DFT results

Crystal & Space group & Functional & Remark & Highest phonon wavenumber at q = 0 (without LO–TO splitting) [1/cm] \\
\hline
CdP2O6 & P-31m & PET-MAD-S 1.6 (machine-learned potential) & without LO-TO splitting & 906 \\